First-principles data

With r2SCAN+rVV10, we obtain for a substrate-free HfO2 film with a thickness of 5 cation layers, cut parallel to the (111) plane of the polar Pca21 crystal (polar axis c, at +1.5% biaxial strain, with 1 × (OH⁻ added on the positive face and H⁺ added on the negative face) per 46 Å² cell) (remark: not checked against measurements; sensitive to the arrangement of H) a vacuum-level shift on going from the negatively to the positively polarised face of 0.61 eV and an ionisation energy minus that of the adsorbate-free film (taken from the bulk valence band edge, mean of both sides) of -0.65 eV.
With PBEsol on r2SCAN+rVV10 geometries, we obtain for a substrate-free Hf0.5Zr0.5O2 film with a thickness of 6 cation layers, cut parallel to the (001) plane of the polar Pca21 crystal (polar axis c, Hf and Zr in alternate planes, with 2 HF taken up on each face per 26 Å² cell, faces named by its polarization as cut) (remark: not checked against measurements; the film left that phase as it relaxed, and what it became depends on the search; sensitive to the arrangement of H) a vacuum-level shift on going from the negatively to the positively polarised face of 0.00 eV.
With LDA on r2SCAN+rVV10 geometries, we obtain for a substrate-free ZrO2 film with a thickness of 12 cation layers, cut parallel to the (001) plane of the polar Pca21 crystal (polar axis c, with 2 H2O taken up on each face and 1 × (H⁺ taken off on the positive face and H⁺ added on the negative face) per 27 Å² cell) (remark: not checked against measurements; sensitive to the arrangement of H) a vacuum-level shift on going from the negatively to the positively polarised face of 0.80 eV.